Task: estimate the PET-OMat-S (machine-learned potential) result for TiCrC₂ (space group R-3m, no. 166).
Answer: volume per atom 9.3 Å³/atom

Task: estimate the DFT (PBE) result for K2ZnHgBr6 (space group P4/mmm) (at 4.5 GPa).
Answer: volume per atom 29.0 Å³/atom

As measured, unstrained TiO2 (rutile, P42/mnm) has a highest zone-centre phonon of 826.6 cm⁻¹ (B2g mode, Raman scattering).
Q: What does DFT (PBEsol) give for TiO₂ (space group Fm-3m, no. 225) (at the lattice parameters of ZrO₂) (remark: without LO-TO splitting)?
A: The highest Γ-point phonon frequency is 436 cm-1.

Q: What does DFT (PBEsol) give for Y2InGaO6 (space group P-6m2) (+3% biaxial strain in the (0001) plane, other dimensions held)?
A: The theoretical smallest direct gap is 2.378 eV.